At the ωB97M-V//r2SCAN+rVV10 with a CCSD(T) cluster correction level, the etch step (*O)3SiF + HF(g) → (*O)2SiF2 + *OH (HF breaking the Si-O back bond) on amorphous SiO2 (4.1 OH/nm²) (initial Si site coordination: 1 F at 1.58 Å + 3 O at 1.60/1.61/1.63 Å, A_cell = 1.45 nm²) (remark: not checked against measurements; one patch of a glass that a learned potential made; one site of one small amorphous model; the reference surface relaxed to a lower form; the surface is metastable, as it has a lower form) shows an adsorption energy before reaction (negative if bound) of -0.50 eV. According to r2SCAN+rVV10, the etch step (*C)3Si• + BCl3(g) → (*C)3SiCl + BCl2(g) (the dangling bond taking Cl from BCl3) on 4H-SiC(0001) with a monolayer of H (one on each outermost Si atom) (supercell cross-section 0.98 nm²) (remark: on the hexagonally stacked one of this polytype's two terraces; charges from the smooth valence density) has a Bader charge of the reacting Si atom at the transition state of 2.58 e, a Bader charge of the reacting B atom at the transition state of 1.60 e and a Bader charge of the reacting Cl atom at the transition state of -0.70 e. At the DFT-r2SCAN level, an unsupported (101) film with a thickness of 0.66 nm, made of tetragonal Al3Ru2 (I4/mmm) (11 atomic planes thick, aluminum outermost on each side, initially 0.58 Å from the aluminum plane beneath) (remark: this method missed its lab check on elements' work functions) shows a work function of 3.93 eV. At the HSE06 on r2SCAN geometries level, an In atom (bonded to 5 O at 2.10 to 2.17 Å) in In-Zn-O in the amorphous phase (In:Zn at. ratio 2:1) (sample 5, generated by quenching, no defect introduced) (remark: such values missed their lab check, which had only other elements; a learned potential made the glass; the sign means little, as η is near 1) shows a quadrupole coupling C_Q of ¹¹⁵In of 221 MHz.